KBa3Hf2Nb2O12 [P-4m2]
functional: r2SCAN+rVV10
net spin moment: 0.0 Bohr magnetons per atom

NaSbSe2 [R-3m, #166]
functional: an optimally tuned hybrid (PBE-based, with a spin-orbit correction)
calculated optimally tuned hybrid-functional separation between the lowest direct gap and the fundamental gap: 0.23 eV

CaZrSb [P4/nmm, #129]
functional: r2SCAN meta-GGA
net spin moment: 0.0 Bohr magnetons per atom

Hf2CdN [P6_3/mmc, #194]
functional: r2SCAN meta-GGA
ρ(300 K) for 8 nm × 8 nm wire from r2SCAN: 33.8 μΩ-cm